| Crystal | Space group | System | Theory | Remark | Average lateral strain [%] |
|---|---|---|---|---|---|
| SnSi₄C₅ | P3m1 | +1% uniaxial strain along [1-100] | DFT-PBEsol | - | -0.156 |
| TiSnPb₂O₆ | P4mm | +1.2% uniaxial strain along [110] | DFT-PBE | - | -0.531 |
| yttrium oxyselenide | P3̄m1 | -2% uniaxial strain along [0001] | DFT-PBE | - | 0.556 |
| zircon-type ScPO4 | I41/amd | +0.75% uniaxial strain along [110] | DFT-PBEsol | - | -0.256 |
| Al₅C₃N | P6₃/mmc | -2% uniaxial strain along [0001] | DFT-PBEsol | - | 0.349 |
| Ga₃InTeSe₃ | P3m1 | +1% uniaxial strain along [11-20] | PBE+D3(BJ) | - | -0.255 |
| matlockite (PbFCl) | - | -4.5% uniaxial strain along [001] | DFT-PBEsol | - | 1.742 |
| InAlP2 | P-4m2 | +2.4% uniaxial strain along [001] | DFT-PBEsol | - | -0.809 |
| Al2NP | R3m | -2% uniaxial strain along [1-100] | DFT-PBEsol | - | 0.561 |
| In₂Sc₃N₅ | R3̄m | -1.2% uniaxial strain along [0001] | DFT-PBEsol | - | 0.251 |
| Al₂AsSb | R3m | +2% uniaxial strain along [11-20] | DFT (r2SCAN) | - | -0.481 |
| hexagonal diamond elemental silicon | P6₃/mmc | +2.4% uniaxial strain along [0001] | DFT (r2SCAN) | - | -0.314 |
| Pb₃Sn₃Si₂ | P3m1 | -1% uniaxial strain along [1-100] | DFT-PBE | - | 0.252 |
| TiCdCu₂Te₄ | I4̄2m | +1% uniaxial strain along [110] | DFT-PBE | - | -0.355 |
| ZnSnSb2 | I-42d | -0.8% uniaxial strain along [001] | DFT-PBEsol | - | 0.295 |
| W₄Se₅Te₃ | P3m1 | -0.5% uniaxial strain along [1-100] | PBE+D3(BJ) | - | 0.088 |
| PdK₂C₂ | P3̄m1 | -1.2% uniaxial strain along [0001] | DFT-PBE | - | 0.241 |
| tetragonal zirconium(IV) oxide | - | +2.4% uniaxial strain along [110] | DFT-PBEsol | - | -0.436 |
| PtFe₂Mn | Pmm2 | +3% uniaxial strain along [010] | DFT-PBE | - | -1.115 |
| copper(II) sulphide | P4₂/mmc | -0.8% uniaxial strain along [100] | DFT-PBEsol | doubtful | 0.292 |
| Ga2AlP3 | P3m1 | +1% uniaxial strain along [0001] | DFT-PBEsol | - | -0.193 |
| Ge3Si3N8 | R-3m | +2.4% uniaxial strain along [1-100] | DFT-PBEsol | - | -0.405 |
| SrCaZrTiO6 | P-42c | +1% uniaxial strain along [001] | DFT (LDA) | - | -0.291 |
| MoSi₄C₅ | P3m1 | +1.6% uniaxial strain along [11-20] | DFT-PBEsol | - | -0.341 |